Relaxed structures from a DFT study of a Si dangling bond (backed by one Ge, one O and one Si) near the interface of HfO2/SiO2 on Si0.5Ge0.5(001) strained to Si

They can include metastable forms and reference structures, such as a clean host or a free molecule. Learned potentials proposed many of the starting structures, and made any amorphous part.

A reaction's end (FGe40H5Hf33O130Si82), relaxed in HSE06:
291
Lattice="10.8885 0 0 0 10.8885 0 1.0953 -0.3708 38.3968" pbc="T T T"
O 2.847 2.72 0.02
O 8.317 8.102 0.083
Si 4.029 3.833 0.17
Si 9.461 9.251 0.159
Si 1.601 1.704 0.264
Si 1.993 7.059 0.25
Si 4.075 9.419 0.267
Si 7.481 1.787 0.446
Si 7.214 6.95 0.37
Si 9.114 3.588 0.462
Si 0.215 8.096 1.448
Si 2.844 0.071 1.502
Si 8.472 0.02 1.583
Si 5.642 2.73 1.555
Si 3.028 5.47 1.578
Ge 5.606 8.188 1.578
Ge 0.079 2.762 1.679
Si 8.314 5.389 1.694
Si 4.254 1.361 2.921
Si 9.771 6.771 2.941
Ge 1.549 9.502 2.896
Ge 1.55 4.176 2.977
Ge 7.02 9.581 2.965
Ge 9.752 1.294 3.118
Ge 6.929 4.069 3.075
Ge 4.316 6.801 3.056
Si 2.917 2.728 4.308
Si 8.396 8.149 4.303
Si 5.583 0.007 4.355
Si 8.361 2.715 4.423
Si 0.171 5.469 4.412
Si 2.925 8.203 4.366
Ge 5.637 5.454 4.519
Ge 0.261 10.817 4.462
Ge 6.981 1.34 5.767
Ge 1.616 1.395 5.81
Ge 4.186 4.065 5.814
Si 9.723 4.08 5.794
Ge 1.571 6.826 5.766
Ge 7.072 6.858 5.832
Si 4.274 9.534 5.782
Ge 9.679 9.482 5.802
Si 2.956 0.005 7.196
Si 8.358 0.009 7.177
Ge 5.619 2.716 7.194
Si 11.058 2.718 7.189
Si 8.4 5.433 7.202
Si 2.903 5.487 7.202
Ge 11.077 8.144 7.222
Si 5.619 8.183 7.194
Ge 4.269 1.365 8.642
Si 9.699 1.352 8.569
Ge 1.555 4.099 8.575
Ge 7 4.099 8.605
Si 4.277 6.804 8.584
Ge 1.572 9.548 8.606
Ge 7.025 9.529 8.587
Ge 9.701 6.789 8.656
Ge 5.684 0.013 10.04
Si 11.006 -0.025 9.963
Si 8.348 2.687 9.971
Si 2.949 2.801 9.995
Si 5.599 5.444 9.992
Si 2.954 8.165 9.975
Si 8.362 8.19 10.034
Ge 11.088 5.425 10.064
Ge 1.549 1.363 11.234
Si 4.303 4.112 11.445
Ge 9.627 4.058 11.411
Ge 1.598 6.849 11.426
Ge 6.973 6.801 11.386
Ge 4.305 9.507 11.413
Si 9.69 9.536 11.441
Ge 7.041 1.383 11.501
Si 2.93 0.083 12.641
Ge 11.049 2.628 12.705
Si 2.985 5.508 12.818
Si 8.305 5.463 12.811
Si 11.059 8.184 12.798
Si 8.344 -0.06 12.911
Si 5.624 2.742 12.872
Ge 5.674 8.163 12.909
Ge 1.556 4.071 14.006
Ge 1.622 9.604 14.032
Si 4.247 1.31 14.15
Si 9.694 6.817 14.155
Ge 9.747 1.278 14.257
Ge 6.967 4.121 14.302
Ge 4.214 6.874 14.38
Ge 7.037 9.514 14.471
Si 10.896 5.216 15.334
Si 2.642 2.507 15.365
Si 0.553 0.188 15.511
Si 8.7 2.977 15.484
Si 3.274 8.79 15.522
Si 5.061 10.435 15.503
Si 5.854 5.768 15.653
Si 8.266 7.827 15.765
O 1.571 1.398 15.905
O 9.813 4.106 15.928
O 7.064 6.775 16.075
H 0.751 5.861 16.437
O 3.091 3.297 16.714
O 8.161 2.224 16.825
H 5.301 0.025 16.894
O 11.226 10.275 16.924
O 2.515 8.69 17.001
O 5.148 5.406 17.07
O 8.962 8.061 17.243
Si 1.314 9.373 17.871
Si 7.882 2.725 18.334
Si 2.612 3.369 18.257
O 6.494 3.55 18.267
O 10.071 5.911 18.327
O 1.095 3.979 18.375
Si 5.329 4.645 18.47
Si 9.826 7.5 18.507
O 11.261 8.242 18.537
O 9.254 3.474 18.802
O 2.684 1.89 18.877
O 3.838 4.196 18.95
Si 10.535 4.488 18.963
O 1.992 10.252 19.046
O 7.5 1.495 19.282
O 5.943 5.578 19.64
Si 2.089 0.766 19.852
O 9.049 7.758 19.937
O 0.587 1.277 20.22
O 6.692 10.082 20.301
O 10.752 4.714 20.536
Si 7.559 0.551 20.576
O 9.151 0.262 20.779
Si 6.402 5.194 21.145
O 2.959 0.613 21.196
Si 10.414 1.039 21.385
O 7.846 4.542 21.413
Si 9.227 7.995 21.536
Hf 6.024 8.806 21.626
O 5.302 4.167 21.782
O 6.399 6.668 21.841
O 10.389 8.95 21.932
O 7.095 1.219 21.961
O 3.279 5.776 22.003
Hf 9.741 4.474 22.148
O 10.056 2.422 22.228
O 4.178 8.245 22.212
O 9.342 6.582 22.383
O 7.882 8.566 22.356
O 2.871 3.168 22.512
Si 3.91 4.385 22.534
O 1.585 7.717 22.483
O 11.066 0.288 22.665
Si 3.045 7.205 22.704
O 5.444 10.27 22.905
Hf 3.158 1.054 23.11
O 11.301 4.82 23.477
Hf 0.724 9.248 23.455
O 2.619 9.975 23.61
Hf 7.607 6.649 23.651
Hf 6.604 0.864 23.85
O 4.915 1.952 23.902
O 1.606 1.834 24.053
O 3.864 4.619 24.186
O 6.497 5.027 24.157
Hf 10.459 1.558 24.279
O 8.429 2 24.33
O 8.88 4.883 24.272
O 3.378 7.229 24.376
O 5.909 7.626 24.374
Hf 1.866 3.845 24.507
Hf 4.471 9.21 24.454
O 11.488 7.844 24.99
Hf 10.451 6.047 25.058
O 8.757 7.456 25.108
O 10.663 10.626 25.061
O 6.245 10.173 25.221
Hf 7.525 3.625 25.344
Hf 5.069 5.937 25.32
O 3.736 0.348 25.395
O 11.027 3.081 25.588
O 1.401 5.5 25.785
O 6.6 1.694 25.855
Hf 4.562 2.206 26.035
O 2.738 3.02 26.222
O 5.611 4.024 26.261
Hf 2.182 7.332 26.34
O 3.735 8.791 26.355
O 6.724 6.286 26.658
O 3.781 6.043 26.838
O 8.637 9.781 26.848
O 9.811 6.012 26.933
Hf 6.855 -0.226 27.079
Hf 8.33 7.595 27.107
Hf 10.556 10.443 27.116
O 1.484 0.787 27.183
O 8.011 3.77 27.24
O 1.308 9.134 27.202
Hf 3.046 10.485 27.239
O 9.954 1.471 27.371
Hf 0.962 2.724 27.489
O 4.72 0.912 27.673
O 6.533 8.84 27.886
Hf 6.537 4.934 28.224
O 1.969 6.915 28.397
O 10 7.945 28.35
O 7.288 1.155 28.509
O 10.411 3.929 28.53
O 2.265 3.801 28.648
Hf 8.9 2.513 28.71
O 4.934 3.698 28.795
Hf 3.405 5.482 28.821
O 8.049 6.189 28.873
Hf 9.98 5.87 29.076
O 5.242 6.417 29.175
O 2.797 9.731 29.206
O 10.648 10.341 29.193
Hf 0.854 8.521 29.305
Hf 5.624 1.9 29.527
O 0.942 1.882 29.676
O 7.322 3.478 29.738
Hf 5.8 8.353 29.71
O 5.433 10.498 29.977
O 3.755 1.524 30.211
O 11.09 6.943 30.44
Hf 2.377 2.979 30.527
O 9.293 1.884 30.597
O 2.926 5.116 30.706
O 7.407 8.228 30.699
Hf 3.635 10.396 30.848
Hf 10.916 0.495 30.908
O 9.562 4.66 31.086
O 4.45 8.497 31.228
O 0.909 9.363 31.212
O 5.875 2.502 31.57
Hf 7.95 3.249 31.731
O 1.97 0.856 31.908
O 1.086 3.697 31.985
Si 10.605 4.502 32.297
Si 7.738 8.415 32.265
O 3.531 3.391 32.389
O 7.091 4.927 32.428
O 9.194 7.847 32.527
Hf 11.179 7.871 32.472
O 9.903 0.099 32.597
O 2.43 7.217 32.58
O 7.492 9.957 32.648
Si 4.848 2.593 32.838
Hf 2.539 5.188 32.781
O 11.27 5.817 32.942
O 7.84 1.71 32.955
O 3.2 9.836 32.99
O 6.53 7.596 33.075
O 4.266 1.107 33.175
Hf 4.09 7.969 33.24
Si 8.438 0.252 33.252
Si 2.755 0.473 33.312
O 4.753 5.972 33.29
O 9.804 3.587 33.404
Si 6.404 5.95 33.432
O 5.443 3.296 34.179
O 11.206 8.701 34.274
O 1.897 0.818 34.591
O 2.474 5.226 34.743
O 7.2 5.858 34.849
O 8.3 0.07 34.872
Si 10.012 3.434 35.067
O 3.411 7.653 35.16
O 11.535 2.896 35.424
O 8.821 2.502 35.587
O 9.65 4.912 35.595
O 9.273 7.461 35.591
O 3.504 2.517 35.655
Si 5.129 2.77 35.709
Si 10.767 8.13 35.709
O 6.233 1.567 35.836
Si 1.974 1.941 35.764
Si 8.504 6.054 35.81
Si 2.453 6.456 35.775
H 3.656 9.065 35.78
Si 7.838 1.239 35.886
F 3.951 9.977 35.85
O 11.837 6.973 36.068
O 5.454 3.766 36.962
O 10.832 9.198 36.961
O 1.885 1.235 37.216
O 2.898 5.903 37.233
O 7.901 5.959 37.311
O 8.166 0.78 37.387
H 10.665 3.635 37.52
H 5.865 9.59 37.475
O 4.044 7.943 38.209

A reaction's end (FGe40H5Hf33O130Si82), relaxed in HSE06:
291
Lattice="10.8885 0 0 0 10.8885 0 1.0953 -0.3708 38.3968" pbc="T T T"
O 2.841 2.724 0.032
O 8.307 8.106 0.08
Si 4.027 3.834 0.175
Si 9.455 9.25 0.155
Si 1.585 1.724 0.277
Si 1.947 7.026 0.259
Si 4.001 9.403 0.304
Si 7.478 1.793 0.447
Si 7.21 6.948 0.353
Si 9.101 3.599 0.464
Si 2.806 0.087 1.522
Si 0.188 8.085 1.457
Si 8.466 0.022 1.579
Si 5.635 2.727 1.558
Si 3.014 5.463 1.585
Ge 5.6 8.192 1.552
Ge 0.061 2.776 1.687
Si 8.295 5.395 1.697
Si 4.243 1.363 2.927
Ge 1.524 9.493 2.904
Ge 1.54 4.176 2.989
Ge 4.303 6.812 3.044
Si 9.749 6.77 2.952
Ge 7.006 9.584 2.955
Ge 9.74 1.295 3.119
Ge 6.915 4.07 3.077
Si 2.905 2.727 4.316
Si 8.374 8.152 4.305
Si 5.572 0.005 4.355
Si 8.349 2.717 4.425
Si 0.157 5.47 4.418
Si 2.914 8.205 4.367
Ge 5.622 5.462 4.514
Ge 0.244 10.819 4.469
Ge 6.968 1.341 5.767
Ge 1.604 1.394 5.816
Ge 4.174 4.071 5.814
Si 9.71 4.079 5.798
Ge 1.559 6.828 5.767
Ge 7.056 6.859 5.835
Si 4.262 9.535 5.785
Ge 9.66 9.483 5.804
Si 2.945 0.005 7.2
Si 8.343 0.011 7.18
Ge 5.607 2.72 7.193
Si 11.046 2.718 7.193
Si 8.387 5.434 7.204
Si 2.89 5.489 7.204
Ge 11.064 8.147 7.222
Si 5.605 8.184 7.197
Ge 4.259 1.368 8.642
Si 9.687 1.352 8.572
Ge 1.544 4.1 8.577
Ge 6.989 4.1 8.607
Si 4.264 6.805 8.587
Ge 1.559 9.548 8.608
Ge 7.012 9.53 8.59
Ge 9.69 6.791 8.657
Ge 5.672 0.015 10.042
Si 10.994 -0.024 9.965
Si 8.337 2.688 9.974
Si 2.938 2.803 9.997
Si 5.588 5.445 9.993
Si 2.942 8.166 9.977
Si 8.351 8.191 10.035
Ge 11.076 5.426 10.066
Ge 1.539 1.364 11.235
Si 4.292 4.112 11.447
Ge 9.617 4.058 11.413
Ge 1.588 6.849 11.428
Ge 6.963 6.802 11.388
Ge 4.294 9.508 11.414
Si 9.679 9.537 11.443
Ge 7.031 1.384 11.503
Si 2.92 0.084 12.643
Ge 11.039 2.629 12.707
Si 2.975 5.51 12.82
Si 8.295 5.464 12.813
Si 11.049 8.185 12.799
Si 8.334 -0.059 12.913
Si 5.614 2.744 12.874
Ge 5.665 8.165 12.911
Ge 1.548 4.071 14.007
Ge 1.612 9.605 14.033
Si 4.237 1.31 14.151
Si 9.685 6.818 14.156
Ge 9.738 1.278 14.258
Ge 6.958 4.121 14.305
Ge 4.205 6.874 14.381
Ge 7.029 9.514 14.473
Si 10.888 5.218 15.335
Si 2.634 2.508 15.367
Si 0.545 0.188 15.513
Si 8.692 2.977 15.485
Si 3.266 8.791 15.522
Si 5.052 10.436 15.504
Si 5.846 5.768 15.656
Si 8.259 7.828 15.767
O 1.562 1.4 15.905
O 9.804 4.107 15.926
O 7.056 6.776 16.074
H 0.743 5.863 16.436
O 3.087 3.297 16.714
O 8.155 2.223 16.826
H 5.292 0.026 16.895
O 11.219 10.275 16.925
O 2.507 8.69 17
O 5.142 5.406 17.072
O 8.956 8.059 17.243
Si 1.308 9.373 17.873
Si 7.878 2.724 18.336
Si 2.608 3.368 18.258
O 6.49 3.549 18.265
O 10.068 5.91 18.325
O 1.091 3.977 18.372
Si 5.326 4.644 18.472
Si 9.821 7.498 18.508
O 11.255 8.242 18.537
O 9.252 3.474 18.799
O 2.683 1.888 18.875
O 3.835 4.196 18.95
Si 10.532 4.487 18.964
O 1.989 10.252 19.045
O 7.496 1.494 19.282
O 5.942 5.577 19.641
Si 2.089 0.765 19.854
O 9.044 7.756 19.937
O 0.589 1.277 20.222
O 6.694 10.079 20.3
O 10.751 4.712 20.535
Si 7.56 0.549 20.576
O 9.154 0.262 20.773
Si 6.406 5.193 21.146
O 2.962 0.611 21.196
Si 10.414 1.038 21.386
O 7.85 4.539 21.409
Si 9.229 7.993 21.536
Hf 6.027 8.804 21.627
O 5.307 4.165 21.782
O 6.405 6.667 21.84
O 10.395 8.946 21.924
O 7.099 1.216 21.962
O 3.283 5.773 22.001
O 10.057 2.42 22.229
Hf 9.743 4.472 22.151
O 4.182 8.242 22.205
O 9.344 6.58 22.382
O 7.887 8.566 22.358
O 2.876 3.165 22.512
Si 3.914 4.383 22.534
O 1.589 7.714 22.478
O 11.064 0.284 22.665
Si 3.049 7.202 22.7
O 5.446 10.269 22.904
Hf 3.164 1.051 23.111
O 11.305 4.817 23.476
Hf 0.726 9.244 23.451
O 2.621 9.971 23.607
Hf 7.612 6.649 23.654
Hf 6.608 0.861 23.853
O 4.921 1.952 23.902
O 1.609 1.83 24.05
O 3.868 4.617 24.186
O 6.501 5.026 24.156
Hf 10.463 1.555 24.282
O 8.432 1.998 24.331
O 8.884 4.88 24.27
O 3.382 7.227 24.371
O 5.913 7.624 24.373
Hf 1.869 3.842 24.506
Hf 4.474 9.208 24.453
O 11.491 7.839 24.985
Hf 10.455 6.043 25.06
O 8.76 7.452 25.111
O 10.666 10.621 25.06
O 6.249 10.17 25.221
Hf 7.527 3.622 25.343
Hf 5.074 5.934 25.32
O 3.741 0.345 25.389
O 11.032 3.079 25.588
O 1.407 5.497 25.783
O 6.603 1.692 25.855
Hf 4.567 2.204 26.035
O 2.742 3.017 26.221
O 5.614 4.022 26.26
Hf 2.187 7.329 26.335
O 3.738 8.788 26.35
O 6.729 6.281 26.66
O 3.787 6.042 26.836
O 9.818 6.008 26.935
O 8.639 9.775 26.851
Hf 6.856 -0.235 27.083
Hf 8.334 7.59 27.113
Hf 10.558 10.438 27.114
O 1.487 0.783 27.182
O 8.014 3.767 27.238
O 1.311 9.131 27.196
Hf 3.051 10.482 27.235
O 9.958 1.466 27.366
Hf 0.969 2.722 27.491
O 4.72 0.91 27.672
O 6.531 8.836 27.89
Hf 6.542 4.931 28.229
O 1.974 6.912 28.389
O 10.007 7.941 28.351
O 7.29 1.15 28.508
O 10.416 3.925 28.528
O 2.272 3.801 28.646
Hf 8.902 2.51 28.701
O 4.94 3.693 28.799
Hf 3.412 5.482 28.819
O 8.059 6.181 28.876
Hf 9.992 5.869 29.079
O 5.251 6.414 29.178
O 2.814 9.716 29.195
O 10.655 10.338 29.191
Hf 0.867 8.52 29.3
Hf 5.625 1.888 29.531
O 0.955 1.882 29.673
O 7.33 3.473 29.738
Hf 5.804 8.352 29.725
O 5.434 10.5 29.975
O 3.759 1.517 30.223
O 11.111 6.947 30.438
Hf 2.388 2.985 30.529
O 9.302 1.879 30.589
O 2.931 5.123 30.701
O 7.435 8.246 30.68
Hf 3.635 10.376 30.849
Hf 10.925 0.499 30.899
O 9.577 4.661 31.084
O 4.47 8.509 31.25
O 0.948 9.375 31.201
O 5.889 2.489 31.574
Hf 7.967 3.24 31.724
O 1.962 0.882 31.919
O 1.104 3.706 31.984
Si 7.774 8.409 32.248
Si 10.624 4.511 32.294
O 3.551 3.405 32.381
O 7.101 4.907 32.421
O 9.234 7.856 32.502
Hf 11.224 7.882 32.471
O 9.922 0.099 32.598
O 2.448 7.236 32.601
O 7.513 9.946 32.656
Si 4.858 2.6 32.837
Hf 2.564 5.213 32.781
O 11.285 5.827 32.939
O 7.857 1.704 32.954
O 6.58 7.574 33.048
O 3.194 9.85 33
O 4.267 1.121 33.194
Si 8.457 0.248 33.251
Si 2.753 0.486 33.304
O 4.772 5.981 33.285
Hf 4.113 7.991 33.322
O 9.821 3.59 33.399
Si 6.421 5.944 33.417
O 5.45 3.306 34.182
O 11.216 8.712 34.276
H 5.629 9.605 34.431
O 1.938 0.789 34.626
O 2.471 5.201 34.745
O 7.218 5.847 34.837
O 8.306 0.07 34.873
H 5.231 9.356 35.022
Si 10.022 3.433 35.058
O 3.433 7.615 35.159
O 11.541 2.881 35.423
O 8.826 2.506 35.578
O 9.668 4.91 35.594
O 9.285 7.459 35.588
O 3.515 2.516 35.67
Si 5.139 2.78 35.709
Si 10.782 8.127 35.704
O 6.236 1.569 35.83
Si 1.983 1.944 35.77
Si 8.518 6.05 35.797
Si 2.464 6.447 35.767
Si 7.845 1.243 35.881
O 11.847 6.967 36.061
O 5.461 3.766 36.971
O 10.84 9.193 36.962
O 1.895 1.228 37.221
O 2.886 5.883 37.235
O 7.909 5.951 37.298
F 5.718 9.616 37.347
O 8.175 0.795 37.384
H 10.662 3.642 37.524
O 3.99 7.933 38.264

A reaction's end (FGe40H3Hf33O130Si82), relaxed in HSE06:
289
Lattice="10.8885 0 0 0 10.8885 0 1.0953 -0.3708 38.3968" pbc="T T T"
O 2.843 2.729 0.028
O 8.313 8.107 0.076
Si 4.029 3.839 0.174
Si 9.458 9.254 0.151
Si 1.59 1.727 0.275
Si 1.953 7.031 0.255
Si 4.008 9.411 0.28
Si 7.479 1.795 0.442
Si 7.215 6.95 0.351
Si 9.104 3.601 0.458
Si 2.815 0.089 1.511
Si 0.193 8.089 1.452
Ge 5.602 8.199 1.539
Si 8.469 0.026 1.576
Si 5.638 2.732 1.554
Si 3.017 5.467 1.583
Ge 0.064 2.779 1.683
Si 8.301 5.397 1.694
Si 4.247 1.366 2.921
Si 9.754 6.774 2.949
Ge 1.532 9.498 2.895
Ge 7.008 9.586 2.949
Ge 1.543 4.18 2.986
Ge 4.308 6.819 3.037
Ge 9.744 1.298 3.115
Ge 6.919 4.073 3.073
Si 5.575 0.008 4.35
Si 2.908 2.729 4.311
Si 8.377 8.155 4.3
Si 8.353 2.72 4.421
Si 0.161 5.474 4.416
Si 2.918 8.209 4.362
Ge 5.625 5.467 4.507
Ge 0.25 10.821 4.462
Ge 6.972 1.343 5.763
Ge 1.607 1.396 5.811
Ge 4.178 4.075 5.808
Si 9.714 4.082 5.795
Ge 1.564 6.832 5.763
Ge 7.06 6.862 5.831
Si 4.266 9.538 5.78
Ge 9.665 9.487 5.797
Si 2.949 0.007 7.196
Si 8.347 0.013 7.176
Ge 5.61 2.724 7.188
Si 11.05 2.721 7.189
Si 8.391 5.437 7.2
Si 2.894 5.491 7.2
Ge 11.067 8.15 7.217
Si 5.608 8.187 7.193
Ge 4.262 1.371 8.638
Si 9.69 1.355 8.568
Ge 1.547 4.102 8.573
Ge 6.992 4.102 8.603
Si 4.268 6.807 8.583
Ge 7.016 9.533 8.585
Ge 1.562 9.551 8.604
Ge 9.693 6.793 8.652
Ge 5.676 0.018 10.038
Si 10.998 -0.022 9.962
Si 8.34 2.691 9.97
Si 2.942 2.805 9.993
Si 5.591 5.447 9.99
Si 2.945 8.168 9.973
Si 8.354 8.193 10.032
Ge 11.079 5.429 10.061
Ge 1.542 1.366 11.232
Si 4.295 4.115 11.444
Ge 9.62 4.061 11.409
Ge 6.966 6.803 11.385
Ge 1.591 6.851 11.424
Ge 4.297 9.511 11.41
Si 9.682 9.539 11.439
Ge 7.034 1.387 11.5
Si 2.923 0.086 12.639
Ge 11.042 2.632 12.703
Si 2.978 5.511 12.817
Si 8.298 5.465 12.811
Si 11.051 8.186 12.796
Si 8.337 -0.057 12.909
Si 5.617 2.745 12.871
Ge 5.667 8.167 12.907
Ge 1.551 4.073 14.005
Ge 1.615 9.606 14.03
Si 4.24 1.312 14.147
Si 9.688 6.819 14.154
Ge 9.741 1.28 14.255
Ge 6.96 4.122 14.303
Ge 4.208 6.876 14.378
Ge 7.032 9.516 14.47
Si 10.89 5.218 15.332
Si 2.637 2.509 15.364
Si 0.548 0.19 15.51
Si 8.695 2.977 15.484
Si 3.268 8.793 15.52
Si 5.054 10.438 15.5
Si 5.848 5.771 15.653
Si 8.261 7.829 15.764
O 1.565 1.401 15.902
O 9.807 4.108 15.925
O 7.058 6.778 16.071
H 0.745 5.864 16.434
O 3.088 3.297 16.712
O 8.161 2.221 16.825
H 5.294 0.027 16.892
O 11.221 10.277 16.922
O 2.509 8.693 16.998
O 5.142 5.412 17.07
O 8.958 8.06 17.241
Si 1.31 9.375 17.87
Si 7.88 2.726 18.334
Si 2.61 3.369 18.256
O 6.494 3.554 18.254
O 10.069 5.911 18.325
O 1.093 3.979 18.372
Si 5.327 4.646 18.468
Si 9.823 7.499 18.506
O 11.257 8.243 18.534
O 9.253 3.475 18.799
O 2.683 1.89 18.876
O 3.838 4.196 18.948
Si 10.534 4.488 18.962
O 1.99 10.254 19.044
O 7.492 1.502 19.286
O 5.944 5.576 19.639
Si 2.09 0.766 19.853
O 9.046 7.758 19.936
O 0.59 1.278 20.223
O 6.692 10.082 20.3
O 10.752 4.712 20.535
Si 7.559 0.552 20.576
O 9.152 0.265 20.771
Si 6.406 5.193 21.145
O 2.962 0.612 21.196
Si 10.413 1.038 21.386
O 7.849 4.54 21.409
Si 9.229 7.994 21.535
Hf 6.026 8.806 21.627
O 5.306 4.166 21.78
O 6.404 6.667 21.839
O 10.394 8.947 21.925
O 7.099 1.216 21.965
O 3.282 5.774 22.001
Hf 9.743 4.472 22.149
O 10.057 2.421 22.229
O 4.181 8.243 22.205
O 9.343 6.58 22.381
O 7.886 8.566 22.356
O 2.876 3.166 22.512
Si 3.914 4.384 22.533
O 1.588 7.715 22.48
O 11.06 0.284 22.666
Si 3.048 7.203 22.701
O 5.445 10.27 22.906
Hf 3.165 1.051 23.111
O 11.304 4.817 23.475
Hf 0.726 9.245 23.453
O 2.621 9.972 23.608
Hf 7.611 6.649 23.652
Hf 6.607 0.861 23.855
O 4.92 1.951 23.904
O 1.608 1.83 24.049
O 3.867 4.619 24.185
O 6.5 5.026 24.154
Hf 10.462 1.554 24.282
O 8.432 1.997 24.332
O 8.883 4.88 24.27
O 3.381 7.228 24.372
O 5.912 7.625 24.372
Hf 1.869 3.841 24.505
Hf 4.473 9.208 24.455
O 11.491 7.84 24.986
Hf 10.454 6.044 25.058
O 8.76 7.453 25.109
O 10.667 10.621 25.063
O 6.248 10.169 25.224
Hf 7.527 3.622 25.343
Hf 5.073 5.935 25.319
O 3.74 0.345 25.392
O 11.032 3.078 25.588
O 1.406 5.497 25.782
O 6.603 1.691 25.857
Hf 4.567 2.202 26.038
O 2.742 3.016 26.219
O 5.614 4.022 26.259
Hf 2.185 7.329 26.337
O 3.738 8.787 26.353
O 6.73 6.28 26.656
O 3.784 6.041 26.835
O 8.638 9.777 26.849
O 9.817 6.008 26.933
Hf 6.854 -0.235 27.086
Hf 8.332 7.591 27.11
Hf 10.557 10.437 27.117
O 1.487 0.782 27.183
O 8.017 3.765 27.237
O 1.311 9.13 27.2
Hf 3.049 10.481 27.239
O 9.96 1.465 27.369
Hf 0.968 2.72 27.489
O 4.723 0.906 27.674
O 6.537 8.831 27.89
Hf 6.542 4.928 28.225
O 10.006 7.943 28.348
O 1.971 6.91 28.393
O 7.292 1.15 28.51
O 10.418 3.923 28.527
O 2.274 3.795 28.645
Hf 8.904 2.508 28.706
O 4.941 3.687 28.793
Hf 3.409 5.479 28.818
O 8.057 6.183 28.871
Hf 9.989 5.867 29.075
O 5.249 6.405 29.172
O 2.803 9.725 29.2
O 10.655 10.337 29.196
Hf 0.863 8.519 29.304
Hf 5.629 1.892 29.531
O 0.956 1.877 29.682
O 7.33 3.475 29.736
Hf 5.803 8.341 29.72
O 5.438 10.491 29.974
O 3.764 1.516 30.224
O 11.097 6.945 30.439
Hf 2.391 2.979 30.527
O 9.302 1.88 30.593
O 2.929 5.116 30.701
O 7.413 8.216 30.703
Hf 3.644 10.374 30.849
Hf 10.927 0.494 30.908
O 9.576 4.658 31.078
O 4.449 8.49 31.224
O 0.935 9.365 31.211
O 5.886 2.506 31.572
Hf 7.963 3.247 31.726
O 1.979 0.854 31.925
O 1.1 3.695 31.983
Si 10.619 4.501 32.29
Si 7.75 8.412 32.268
O 3.543 3.396 32.386
O 7.109 4.927 32.418
O 9.209 7.851 32.526
Hf 11.197 7.871 32.472
O 9.915 0.102 32.6
O 2.436 7.223 32.589
O 7.503 9.957 32.642
Si 4.861 2.607 32.841
Hf 2.553 5.197 32.782
O 11.278 5.817 32.938
O 7.848 1.709 32.952
O 3.249 9.848 33.021
O 6.546 7.595 33.086
Si 8.446 0.252 33.249
O 4.283 1.128 33.203
Si 2.777 0.48 33.314
O 4.768 5.961 33.273
Hf 4.096 7.963 33.294
O 9.816 3.583 33.394
Si 6.416 5.946 33.424
O 5.452 3.318 34.182
O 11.216 8.71 34.27
O 1.95 0.782 34.628
O 2.474 5.21 34.742
O 7.22 5.846 34.838
O 8.3 0.07 34.869
Si 10.021 3.427 35.054
O 3.452 7.621 35.145
O 11.542 2.875 35.413
O 8.825 2.503 35.575
O 9.672 4.906 35.587
O 9.296 7.454 35.588
O 3.515 2.524 35.666
Si 5.139 2.787 35.708
Si 10.788 8.131 35.703
O 6.235 1.576 35.83
Si 1.986 1.942 35.767
Si 8.524 6.048 35.796
Si 2.479 6.458 35.764
Si 7.84 1.24 35.879
O 11.864 6.982 36.062
O 5.461 3.773 36.97
O 10.84 9.199 36.958
O 1.898 1.231 37.219
O 2.901 5.889 37.229
O 7.918 5.947 37.297
F 5.722 9.616 37.322
O 8.174 0.794 37.382
H 10.665 3.644 37.519
O 3.991 7.941 38.26
